Calculated properties

SnPbSeTe [Pmn21, No. 31] (at 6 GPa) was studied in PBE (remark: doubtful: the gap is so narrow that the bands may be crossed or inverted), where its calculated E_gap equals 0.08 eV.